First-principles data

Compound & Symmetry & System & Functional & D(E) averaged from about 0.4 eV below to about 0.4 eV above EF [states/eV per atom] \\
\hline
orthorhombic Pd7WAl16 & Fmmm, No. 69 & short dopant–dopant distance & r²SCAN & 0.367 \\